Compound, Space group, Case, experimental value, Method, Remark, Result
freestanding (100)-oriented rutile SnO2 (P42/mnm) film 6 cation layers thick, -, "2×1 in-plane cell, uptake of 2 HCl per face per 30 Å²", -, one-shot HSE06 on r2SCAN+rVV10 orbitals and geometries, not checked against measurements; sensitive to the arrangement of H; a one-shot gap may be too wide; the k-mesh can miss a band edge, electron affinity χ (two-surface average) 5.95 eV; calculated bandgap (counting any surface states) 2.06 eV
MgO, Fm-3m, "in tension along [110], other stresses relaxed", -, r2SCAN meta-GGA, past the first instability in r2SCAN, transverse strain perpendicular to the loading direction and to [001] at 32.5% tensile strain 4.1 %
"monoclinic Hf0.5Zr0.5O2 (P21/c) with Ca on 3.12% of its metal sites, 1.56% of its O sites vacant as charge compensation and an extra 1.56% vacant without it", -, "zero stress, one Zr16Hf15CaO62 special quasirandom structure (SQS)", -, DFT-LDA, not checked against measurements, "energy difference from the polar Pca2_1 phase, E − E(Pca2_1) -28.8 meV per formula unit"
Sn_i in amorphous W4N, -, "largest-void insertion with ionic relaxation, mean of the per-site values", -, r2SCAN meta-GGA, this method missed its lab check; a learned potential made the glass; other atoms move most in some hops; single hops understate the barrier to diffusion, "migration barrier of the lowest-energy single hop, relative to its starting site 2.26 eV; transition-state solution energy for the easiest hop, relative to bulk tin 4.39 eV"
amorphous indium gallium zinc oxide with an atomic ratio of In:Ga:Zn = 5:1:3, -, "In atom (neighbours O at 2.13, 2.23, 2.24, 2.25, 2.26 and 2.29 Å; nearest metal Ga at 3.34 Å; 2.57 Å from the defect) at interstitial H (charge +1; as a hydroxyl; nearest metals In at 2.6 Å, Zn at 2.6 Å, In at 2.6 Å, In at 2.6 Å and In at 2.7 Å)", -, HSE06 on r2SCAN geometries, "such values missed their lab check, which had only other elements; a learned potential made the glass", ¹¹⁵In nuclear quadrupole coupling constant (C_Q) 136 MHz; asymmetry parameter η of the electric field gradient tensor 0.19
gas-phase reaction Hf(NEt2)(OMe)3 → HfH(OMe)3 + EtN=CHMe, -, -, -, PBE0-D3(BJ), not checked against measurements; the saddle lies below the separated products, single-step barrier height in enthalpy at 298 K 161.4 kJ/mol; entropy of activation at 298 K and 1 bar (one step) -24 J/(mol K)
densified glassy SiO2, -, "one Cl2 molecule, one amorphous cell, at its Si8O8 ring bottleneck, nearest atom 2.12 Å from the center in the gas-free matrix, minimum penetrant–matrix distance Cl–O 2.65 Å", -, r2SCAN+rVV10, "not checked against measurements; the glass is a bond-switching model; for the intact gas, which may also react with the glass; a lower path may be missing", "activation energy of permeability (peak of the lowest-barrier path across the glass, gas-phase reference) 3.58 eV; percolation barrier for diffusion through the glass, measured from the deepest site 3.28 eV; zero-point contribution to the permeation barrier 0.06 eV"
Co, "P6_3/mmc, no. 194", "freestanding 2.97-nm-thick (0001)-oriented thin film, at 300 K, for charge transport in the [1-100] direction in a slab of 15 atomic planes", -, RPBE on rescaled PBEsol geometries, not checked against measurements, ballistic-limit G/W 41.4 G₀/nm; ballistic Landauer conductance per cross-sectional area G/A 1.05 ×10¹⁵ S/m²; bulk-normalized ballistic conductance per area 1.02; (σ/τ)/(σ/τ)_bulk at equal constant τ 1.02; majority-spin ballistic conductance fraction G_maj/(G_maj + G_min) 44 %
amorphous silicon oxyfluoride (SiOF) whose F atomic fraction is 7% (represented by Si36F8O68), -, "reaction Si-F + H2O → Si-OH + HF of one molecule with one Si-F bond, for one reaction site picked to give a low-energy transition state, where F bonded to 1 Si is displaced from Si bonded to 1 F and 3 O, breaking a 1.59 Å bond", -, rev-vdW-DF2 on r2SCAN+rVV10 geometries, not checked against measurements; the glass is a bond-switching model, energy of the unreacted molecule adjacent to the bond vs. the isolated molecule and guest-free glass -0.31 eV
bare (110) face of tungsten, -, "reaction MoOCl4 → MoOCl3* + Cl* at a full inhibitor layer of (dimethylamino)trimethylsilane (bound by SiMe3(NMe2) → SiC5H14N* + ½ H2; 2.0 per nm²), 1.48 nm² supercell, gas pressure 10 Pa", -, transition-state theory on optB88-vdW//r2SCAN+rVV10, "not checked against measurements; the inhibitors move aside, over an unknown barrier; with estimated vibrations", "Arrhenius activation energy Ea with the adsorbed state as initial state, T = 400 °C 0.57 eV; log10(k/s⁻¹) from the adsorbed state at 400 °C 8.9; log10 of the forward turnover frequency in s⁻¹ at 400 °C, neglecting the reverse reaction 4.1"
bare (110) face of molybdenum, -, "MoO2Br2 adsorbed on a full inhibitor layer of acetic acid (bound by AcOH → C2H3O* + O* + ½ H2; 3.9 per nm²), less one molecule per cell,, 1.54 nm² supercell, gas pressure 10 Pa", -, transition-state theory on rev-vdW-DF2//r2SCAN+rVV10, not checked against measurements; with estimated vibrations, "log10(equilibrium coverage) of the molecularly adsorbed species at 400 °C, as a fraction of sites and with reactions neglected 0.0"
Nb, "Im-3m, no. 229", -, "bulk modulus = 171 GPa (isothermal, K' fixed at ultrasonic value, high-pressure X-ray diffraction)", r2SCAN meta-GGA, -, K0 175 GPa